DFT results

Crystal	Case	Functional	Remark	Result
antipolar orthorhombic (Pbca) HfO2 with Ce on 6.25% of the cation sites	clamped to the polar phase's (111) plane at +3% biaxial strain, in its own lowest orientation, one quasi-random Hf30Ce2O64 cell	r2SCAN+rVV10	-	ECN of Ce 6.8; average bond length of Ce 2.291 Å; ECN of Hf 6.8; average bond length of Hf 2.156 Å; ECN of O 3.4; average bond length of O 2.161 Å
antipolar o-ZrO2 (Pbca) containing 6.25 cation% Ce in successively filled adjacent cation layers perpendicular to [010] of the polar phase	fully relaxed Zr30Ce2O64 supercell	r2SCAN+rVV10	-	ECN of Ce 6.8; average bond length of Ce 2.269 Å; ECN of Zr 6.8; average bond length of Zr 2.152 Å; ECN of O 3.4; average bond length of O 2.155 Å
polar orthorhombic (Pca21) ZrO2 with Ce on 18.8% of the cation sites	stress-free, one quasi-random Zr26Ce6O64 cell	r2SCAN+rVV10	-	ECN of Ce 6.8; average bond length of Ce 2.277 Å; ECN of Zr 6.7; average bond length of Zr 2.151 Å; ECN of O 3.3; average bond length of O 2.168 Å
polar orthorhombic (Pca21) ZrO2 with Ce on 12.5% of the cation sites	(001) epitaxial film, -2% biaxial strain, alloy modeled by one Zr28Ce4O64 SQS	r2SCAN+rVV10	-	ECN of Ce 6.8; average bond length of Ce 2.259 Å; ECN of Zr 6.8; average bond length of Zr 2.135 Å; ECN of O 3.4; average bond length of O 2.145 Å
antipolar orthorhombic (Pbca) HfO2 with Ce on 25% of the cation sites	stress-free, one quasi-random Hf24Ce8O64 cell	r2SCAN+rVV10	-	ECN of Ce 6.8; average bond length of Ce 2.273 Å; ECN of Hf 6.8; average bond length of Hf 2.143 Å; ECN of O 3.4; average bond length of O 2.166 Å
polar orthorhombic (Pca21) Hf0.5Zr0.5O2 with Ce on 6.25% of the cation sites	epitaxially strained to the (111) plane of the polar phase at +2% biaxial strain, in its own lowest-energy orientation, single Hf15Zr15Ce2O64 SQS	r2SCAN+rVV10	-	ECN of Ce 6.6; average bond length of Ce 2.274 Å; ECN of Hf 6.7; average bond length of Hf 2.146 Å; ECN of Zr 6.6; average bond length of Zr 2.155 Å
polar orthorhombic Hf0.5Zr0.5O2 whose cation sites are 12.5% Gd and 6.25% Ce, with 3.12% of the O sites vacant to compensate	cell and ions relaxed to zero stress, single Hf13Zr13Gd4Ce2O62 SQS cell	r2SCAN+rVV10	the polar phase is strongly distorted; a more distorted form of the stress-free polar phase is lower	ECN of Ce 7.2; average bond length of Ce 2.296 Å; ECN of O 3.3; average bond length of O 2.160 Å
polar orthorhombic (Pca21) HfO2 with Ce on 3.12% of the cation sites	cell and ions relaxed to zero stress, single Hf31CeO64 SQS cell	r2SCAN+rVV10	-	ECN of Ce 6.7; average bond length of Ce 2.256 Å; ECN of Hf 6.8; average bond length of Hf 2.133 Å; ECN of O 3.4; average bond length of O 2.134 Å
Ce-doped antipolar orthorhombic Pbca Hf0.5Zr0.5O2 with 12.5% of the cation sites occupied by Ce	cell and ions relaxed to zero stress, single Hf14Zr14Ce4O64 SQS cell	r2SCAN+rVV10	-	ECN of Ce 6.8; average bond length of Ce 2.267 Å; ECN of Hf 6.9; average bond length of Hf 2.140 Å; ECN of Zr 6.8; average bond length of Zr 2.153 Å
cerium-doped tetragonal-phase ZrO2 (P42/nmc), doping level 25% of cation sites	cell and ions relaxed to zero stress, single Zr24Ce8O64 SQS cell	r2SCAN+rVV10	-	ECN of Ce 7.7; average bond length of Ce 2.306 Å; ECN of Zr 6.7; average bond length of Zr 2.164 Å; ECN of O 3.4; average bond length of O 2.196 Å
m-phase Hf0.5Zr0.5O2 (P21/c) with a cerium content of 6.25% of all cations	cell and ions relaxed to zero stress, single Hf15Zr15Ce2O64 SQS cell	r2SCAN+rVV10	-	ECN of Ce 6.7; average bond length of Ce 2.250 Å; ECN of Hf 6.7; average bond length of Hf 2.131 Å; ECN of Zr 6.7; average bond length of Zr 2.144 Å
Y,Ce-codoped t-Hf0.5Zr0.5O2 (P42/nmc) with 6.25% Y and 3.12% Ce on the cation sublattice and 1.56% of O sites vacant for charge compensation	cell and ions relaxed to zero stress, single Zr15Hf14Y2CeO63 SQS cell	r2SCAN+rVV10	-	ECN of Ce 7.8; average bond length of Ce 2.318 Å; ECN of O 3.4; average bond length of O 2.161 Å
tetragonal P42/nmc phase of HfO2 with 12.5% of its cations replaced by Ce atoms clustered on adjacent sites	fully relaxed Hf28Ce4O64 supercell	r2SCAN+rVV10	the tetragonal cell is distorted, and is tetragonal only on average	ECN of Ce 7.6; average bond length of Ce 2.302 Å; ECN of Hf 6.5; average bond length of Hf 2.134 Å; ECN of O 3.3; average bond length of O 2.152 Å
polar orthorhombic (Pca21) HfO2 with Ce on 12.5% of the cation sites	cell and ions relaxed to zero stress, single Hf28Ce4O64 SQS cell	r2SCAN+rVV10	-	ECN of Ce 6.7; average bond length of Ce 2.267 Å; ECN of Hf 6.8; average bond length of Hf 2.136 Å; ECN of O 3.4; average bond length of O 2.146 Å
cerium-doped tetragonal-phase Hf0.5Zr0.5O2 (P42/nmc), doping level 12.5% of cation sites	epitaxially strained to the (111) plane of the polar phase at 0% biaxial strain, in its own lowest-energy orientation, single Hf14Zr14Ce4O64 SQS	r2SCAN+rVV10	the tetragonal cell is distorted, and is tetragonal only on average	ECN of Ce 7.6; average bond length of Ce 2.303 Å; ECN of Hf 6.4; average bond length of Hf 2.124 Å; ECN of Zr 6.8; average bond length of Zr 2.163 Å
Ce-doped antipolar orthorhombic Pbca HfO2 with 37.5% of the cation sites occupied by Ce	cell and ions relaxed to zero stress, single Hf20Ce12O64 SQS cell	r2SCAN+rVV10	-	ECN of Ce 6.9; average bond length of Ce 2.286 Å; ECN of Hf 6.8; average bond length of Hf 2.147 Å; ECN of O 3.3; average bond length of O 2.186 Å